Calculated properties

We ran LDA on BeMnAsCl (space group Cm) and found that its largest spin moment on one atom is 4.170 μB. When Cd2SbBr (space group #156) is calculated with PBE+D3(BJ), the density of states within about 0.4 eV of the Fermi level is 0.234 states/eV per atom. When Ba2ScNbO6 (space group P4/mmm) (+2% uniaxial strain along [110]) is calculated with r2SCAN (remark: doubtful), the mean electron effective mass is 0.48 m_e. When SiGe (space group #156) is calculated with PBE, the lattice constant a is 3.961 Å, the lattice constant c is 9.704 Å, the density is 3.805 g/cm³ and the mean distance to the nearest neighbour is 2.407 Å.